At the HSEsol level, Al substituting for Si (site 2 of 5) in Ge6Si5C [Pm] (1 in 10) shows a density of states within about 0.4 eV of the Fermi level of 0.116 states/eV per atom.